* K1 La1 O6 Zr2 (No. 121): r2SCAN+rVV10 (remark: doubtful: it includes the strain energy of another functional's geometry) E_form -3.58 eV atom⁻¹
* Ga4 Se3 Te1 (No. 156): r2SCAN+D4 (remark: doubtful: it includes the strain energy of another functional's geometry) E_form -0.59 eV atom⁻¹